With r²SCAN+rVV10, we obtain for the removal of one surface atom as SiCl2(g) on initially clean Si(100)-p(2×2) with buckled dimers after adsorption of 5.1 HCl molecules per nm² (1.18 nm² slab cell) (remark: not checked against measurements; a rebuilt layer, which a real surface needn't reach; an upper bound) a removal energy (at the easiest site found, with any ligands taken from the surface) of 3.56 eV.
Calculations on MoCl5 adsorbed on a full inhibitor layer of butylamine (bound by BuNH2 → C4H10N* + ½ H2; 5.9 per nm²), less one molecule per cell, on bare Mo(110) (1.54 nm² cell) with r²SCAN+rVV10 (remark: not checked against measurements; it binds more strongly between the inhibitors; the adsorbed precursor is ionized, so this holds only at about one per cell) yield a molecular adsorption energy (negative if bound) of -1.99 eV.
Calculations on the reaction O-[C3H9Si]* + MoCl5 → O-MoCl4* + [C3H9Si]Cl at a full inhibitor layer of (dimethylamino)trimethylsilane (bound by SiMe3(NMe2) + H* → SiC3H9* + C2H7N; 2.7 per nm²) on amorphous Al2O3 with 7.2 OH per nm² (1.11 nm² cell) with r²SCAN+rVV10 (remark: one patch of a glass that a learned potential made; the slab has a lower form) yield a Bader charge of the reacting O atom at the transition state of -1.28 e, a Bader charge of the reacting Si atom at the transition state of 2.87 e, a Bader charge of the reacting Mo atom at the transition state of 2.21 e and a Bader charge of the reacting Cl atom at the transition state of -0.60 e.
Calculations on an adsorbed Rh atom on fcc-Rh(311) (unreconstructed surface) with RPBE (remark: the same calculation in r2SCAN missed its lab check) yield a migration barrier (along [0-11]) of 0.59 eV, an activation energy of diffusion, formation plus migration (along [0-11]) of 1.01 eV, a migration barrier (across [0-11]) of 1.31 eV and an activation energy of diffusion, formation plus migration (across [0-11]) of 1.73 eV.